Calculations on ordered Si0.3Ge0.7 (space group R3m) (+2% equibiaxial strain in (0001)) with Tersoff (force field) yield a strain energy E_s of 10.19 meV per atom and a ⟨σ_∥⟩ (tension positive) of 3.627 GPa. With SevenNet-l3i5 (machine-learned potential), we obtain for NaRbSeO4 (space group I-4) (remark: without LO-TO splitting) a highest-frequency Γ mode without LO–TO splitting of 820 cm-1. Calculations on Cu2InGaTe2Se2 (space group Fmm2) with PBEsol yield a formation energy of -0.31 eV per atom. Calculations on YHOSe (space group P21/m) (-4.5% biaxial strain in the (001) plane) with PBEsol (remark: without LO-TO splitting) yield a highest-frequency Γ mode without LO–TO splitting of 3454 cm-1. With MS2, we obtain for CaMg2NP (space group P4/mmm) a V/N of 16.4 Å³ per atom. With vdW-DF, we obtain for Mg2AsH (space group R-3m) (remark: without LO-TO splitting) a highest-frequency Γ mode without LO–TO splitting of 1631 cm-1. With r²SCAN+SOC, we obtain for PtSi (space group P4/nmm) a calculated band-gap energy of 0.00 eV. Experiment gives PtSi (phase not stated) a band gap of 0 eV (metallic, no gap). With PET-OMAD-S (machine-learned potential), we obtain for Ta2WRu (space group F-43m) (remark: without LO-TO splitting) a highest-frequency Γ mode without LO–TO splitting of 201 cm-1.